BeHF in I2₁2₁2₁, ε_biax = -2% in the (100) plane; HSE06+BSE; binding energy of the lowest direct exciton: 1.673 eV; energy of the lowest bright exciton: 6.380 eV; refractive index at 589 nm with excitons: 1.574